YZr₃N₄ in Pm3̄m, no. 221 / WC / near-Fermi-level density of states (DOS, window half-width ≈ 0.2 eV) 0.297 states/eV per atom
La2CdCu in Amm2 / DFT (PBEsol) / near-Fermi-level density of states (DOS, window half-width ≈ 0.2 eV) 1.121 states/eV per atom / average electron speed at the Fermi level 2.451 10⁵ m/s / isotropically averaged Drude plasma energy 3.284 eV / direction-averaged ρλ 15.25 10⁻¹⁶ Ω m²
V₃Cr in P4/mmm, no. 123, in the Ta₃Cr lattice / DFT (r2SCAN) (remark: doubtful) / near-Fermi-level density of states (DOS, window half-width ≈ 0.2 eV) 1.158 states/eV per atom / average electron speed at the Fermi level 2.661 10⁵ m/s / spin polarization near the Fermi level -1.43 % / highest spin moment of any atom 2.838 μB
Mo2WAl in P4/mmm / DFT (LDA) / near-Fermi-level density of states (DOS, window half-width ≈ 0.2 eV) 1.014 states/eV per atom / average electron speed at the Fermi level 3.031 10⁵ m/s / G_Hill 75.72 GPa / VRH Young's modulus 205.6 GPa / c11 319.8 GPa / c12 188.2 GPa